Q: What does GW (G₀W₀@r2SCAN) give for SnBr2 (space group No. 62) (+3% uniaxial deformation along [001], cell otherwise fixed)?
A: The computed band gap is 3.65 eV.
Measurements on unstrained SnBr2 (Pnma) find a band gap of 3.4 eV.

Q: What does BEEF-vdW give for AuNi4 (space group No. 71)?
A: The computed band gap is 0.00 eV.

Q: What does HSE06 hybrid DFT give for Na2CN2 (space group No. 12) (+1% (001) biaxial strain) (remark: doubtful: the differences between the cells may be largely numerical noise or rounding)?
A: The computed band gap is 4.23 eV.

Task: estimate the ωB97X result for BaKBiTe3 (space group No. 11).
Answer: computed band gap 6.22 eV